compound & symmetry & system & theory & remark & result \\
\hline
MoIr3 & P63/mmc & +2.4% biaxial strain in the (11-20) plane & WC & - & D(E) averaged from about 0.2 eV below to about 0.2 eV above E$_{F}$ 0.648 states/eV per atom \\
Ag$_{2}$In & R3m & - & BEEF-vdW & - & D(E) averaged from about 0.2 eV below to about 0.2 eV above E$_{F}$ 0.349 states/eV per atom; orientationally averaged unscreened plasma frequency 8.072 eV; basal-plane Drude plasma energy ħω_p 8.080 eV; free-carrier plasma energy in the c direction 8.058 eV; orientation-averaged ρλ product 9.783 10⁻¹⁶ Ω m²; in-plane ρ$_{0}$ × λ (⊥ c) 9.529 10⁻¹⁶ Ω m² \\
Ni$_{3}$Ta & P6$_{3}$/mmc & - & r2SCAN+rVV10 & - & D(E) averaged from about 0.2 eV below to about 0.2 eV above E$_{F}$ 0.485 states/eV per atom \\
Mn3Pd & Pm-3m & - & rMS-RPBEl & - & D(E) averaged from about 0.2 eV below to about 0.2 eV above E$_{F}$ 1.097 states/eV per atom; average v$_{F}$ 3.366 10⁵ m/s; spin polarization around the Fermi energy 9.45 %; largest atomic spin magnetic moment 1.098 Bohr magnetons \\
TaB & Cmcm & -0.8% biaxial strain in the (001) plane & TM & - & D(E) averaged from about 0.2 eV below to about 0.2 eV above E$_{F}$ 0.203 states/eV per atom; average v$_{F}$ 6.648 10⁵ m/s; E$_{strained}$ − E$_{unstrained}$ 2.887 meV atom⁻¹; direction-averaged in-plane stress σ$_{ip}$ (positive for tension) -5.291 GPa \\
AgHgO$_{4}$Sb & I$\bar{4}$ & - & PBEsol & - & D(E) averaged from about 0.2 eV below to about 0.2 eV above E$_{F}$ 0.163 states/eV per atom \\
BaScCu2Si2 & P-3m1 & - & HISS & - & D(E) averaged from about 0.2 eV below to about 0.2 eV above E$_{F}$ 0.289 states/eV per atom \\
AsCu$_{3}$S$_{4}$ & P$\bar{4}$3m & uniaxial strain ∥ [110]: +1% & LAK & - & D(E) averaged from about 0.2 eV below to about 0.2 eV above E$_{F}$ 0.264 states/eV per atom \\
Ru (ruthenium metal) & R$\bar{3}$m & - & MS2 & - & D(E) averaged from about 0.2 eV below to about 0.2 eV above E$_{F}$ 0.846 states/eV per atom; average v$_{F}$ 5.464 10⁵ m/s \\
HfS$_{4}$Sc$_{2}$ & Cmmm & - & HSE06 & - & D(E) averaged from about 0.2 eV below to about 0.2 eV above E$_{F}$ 0.317 states/eV per atom; polycrystalline shear modulus in the Voigt-Reuss-Hill approximation 55.71 GPa; aggregate Young's modulus Y (VRH) 135.8 GPa; Poisson's ratio from the Hill-averaged bulk and shear moduli 0.218; longitudinal sound velocity v$_{l}$ (polycrystalline) 5.662 km/s; transverse elastic wave velocity in the polycrystal 3.398 km/s \\
Ta4GeSi & I422 & on the lattice of Hf4GeSi & LDA & - & D(E) averaged from about 0.2 eV below to about 0.2 eV above E$_{F}$ 0.635 states/eV per atom \\
SrAu2InSn & Imm2 & - & HSE06 & - & D(E) averaged from about 0.2 eV below to about 0.2 eV above E$_{F}$ 0.403 states/eV per atom \\
Lu2NS & P63/mmc & - & LDA & - & D(E) averaged from about 0.2 eV below to about 0.2 eV above E$_{F}$ 0.312 states/eV per atom \\
B$_{6}$MoSc$_{2}$ & P6/mmm & - & LDA & - & D(E) averaged from about 0.2 eV below to about 0.2 eV above E$_{F}$ 0.135 states/eV per atom \\
PSe$_{4}$Zn$_{2}$ & I$\bar{4}$2m & - & r2SCAN+rVV10+SOC & - & D(E) averaged from about 0.2 eV below to about 0.2 eV above E$_{F}$ 0.397 states/eV per atom \\
La$_{2}$SnZn$_{2}$ & Immm & - & r2SCAN & - & D(E) averaged from about 0.2 eV below to about 0.2 eV above E$_{F}$ 0.921 states/eV per atom; orientationally averaged unscreened plasma frequency 3.763 eV; orientation-averaged ρλ product 13.69 10⁻¹⁶ Ω m² \\
Hg$_{4}$Se$_{4}$SnTe & R3m & - & HSE06 & doubtful & D(E) averaged from about 0.2 eV below to about 0.2 eV above E$_{F}$ 0.184 states/eV per atom \\
Ti3Pb & P63/mmc & - & GAM & - & D(E) averaged from about 0.2 eV below to about 0.2 eV above E$_{F}$ 1.253 states/eV per atom \\
AsBi$_{2}$Ca$_{4}$Cu$_{2}$Sb & Cm & - & LDA & - & D(E) averaged from about 0.2 eV below to about 0.2 eV above E$_{F}$ 0.473 states/eV per atom \\
AlNaSi & P$\bar{6}$m2 & - & r2SCAN & - & D(E) averaged from about 0.2 eV below to about 0.2 eV above E$_{F}$ 0.199 states/eV per atom; average v$_{F}$ 4.566 10⁵ m/s \\
Li (metallic lithium) & Im$\bar{3}$m & +2.4% [001] uniaxial strain, lateral dimensions fixed & HSE06 & - & D(E) averaged from about 0.2 eV below to about 0.2 eV above E$_{F}$ 0.403 states/eV per atom; average v$_{F}$ 10.14 10⁵ m/s; E$_{strained}$ − E$_{unstrained}$ 0.327 meV atom⁻¹; σ (uniaxial, tension positive) 0.301 GPa \\
CsNaSb$_{2}$Sn$_{2}$ & P$\bar{3}$m1 & - & LAK & - & D(E) averaged from about 0.2 eV below to about 0.2 eV above E$_{F}$ 0.464 states/eV per atom \\
Ag$_{2}$CaIn & Fm$\bar{3}$m & at 3 GPa & r2SCAN & - & D(E) averaged from about 0.2 eV below to about 0.2 eV above E$_{F}$ 0.406 states/eV per atom; average v$_{F}$ 8.365 10⁵ m/s \\
N$_{3}$Sb$_{2}$Ta & P4/mmm & - & r2SCAN & - & D(E) averaged from about 0.2 eV below to about 0.2 eV above E$_{F}$ 0.475 states/eV per atom \\